- MoCrNiIr (space group Pmmm): r2SCAN meta-GGA Drude plasma frequency 5.30 eV, square root of the mean-square Fermi velocity 5.36 ×10⁵ m/s, ρ_0 × λ 9.81 ×10⁻¹⁶ Ω m², minimum plasma frequency 4.82 eV, maximum plasma energy ħω_p 5.67 eV, electrical resistivity times electron mean free path (ρ·λ) for transport along the best axis 9.13 ×10⁻¹⁶ Ω m²
- AlThSbO6 (space group P312): r2SCAN+SOC valence-band spin-splitting energy 18 meV, spin-splitting energy ΔE (CB) 0.00 meV, linear spin-splitting coefficient of the conduction band 0.08 eV Å
- Y5Sb3F (space group P63/mcm): r2SCAN meta-GGA n(Y 4d) per atom summed over filled states 2.2, band center ε_4d − E_F of occupied Y states -2.31 eV, n(Sb 5s) per atom summed over filled states 1.5, band center ε_5s − E_F of occupied Sb states -10.16 eV, n(Sb 5p) per atom summed over filled states 3.7, band center ε_5p − E_F of occupied Sb states -3.41 eV
- Ba2Cu(OH)6 (space group P21/c): r2SCAN meta-GGA dE_g/dP 1.6 meV/GPa, theoretical hydrostatic deformation potential of the gap (dE_g/dlnV) -0.08 eV, theoretical direct-gap volume deformation potential a_V -0.10 eV, logarithmic volume derivative of the magnetic moment 0.07, hydrostatic bulk modulus 50.6 GPa
- YAu2Zn2Ga2 (space group R-3m): r2SCAN meta-GGA interband ε_2 at 3 eV 15, interband ε_2 at 5 eV 6.1
- ZrCu5 (space group F-43m): r2SCAN meta-GGA principal component of the electric field gradient at the zirconium site 0.00 ×10²¹ V/m²
- Mn5Ge2 (space group Ibam): r2SCAN meta-GGA Mn-3d N(E_F) per eV per Mn atom 0.68, Ge-4s N(E_F) per eV per Ge atom 0.009, Ge-4p N(E_F) per eV per Ge atom 0.28
- RbVBr3 (space group P63/mmc): r2SCAN+U+rVV10 dE_g/dP -26.6 meV/GPa, theoretical hydrostatic deformation potential of the gap (dE_g/dlnV) 0.55 eV, theoretical direct-gap volume deformation potential a_V 0.55 eV, logarithmic volume derivative of the magnetic moment 0.09, hydrostatic bulk modulus 20.6 GPa
- CoAlGe (space group Pnma): r2SCAN meta-GGA mean atoms-in-molecules (AIM) charge on Co -1.31 e, mean atoms-in-molecules (AIM) charge on Al 1.93 e, mean atoms-in-molecules (AIM) charge on Ge -0.61 e
- indium niobate (space group C2/m): r2SCAN meta-GGA mean Bader atomic volume of indium 12.3 Å³, mean Bader atomic volume of niobium 9.6 Å³, mean Bader atomic volume of oxygen 15.5 Å³
- Tl2HgNpBr6 (space group R3): r2SCAN+rVV10 electron effective mass 28.00 mₑ
- Mg(CH2N5)2·4H2O (space group P-1): r2SCAN+rVV10 n(C 2p) per atom summed over filled states 2.1, occupied C 2p band center relative to the valence band maximum -6.20 eV, n(O 2p) per atom summed over filled states 5.1, occupied O 2p band center relative to the valence band maximum -4.34 eV, n(N 2p) per atom summed over filled states 3.5, occupied N 2p band center relative to the valence band maximum -4.38 eV